Task: estimate the HSE06 result for Pb5CdSe3Te3 (space group P3m1, trigonal).
Answer: calculated maximum bandgap in the neighbourhood of the Fermi energy 0.977 eV and calculated gap between the highest occupied and lowest unoccupied levels 0.977 eV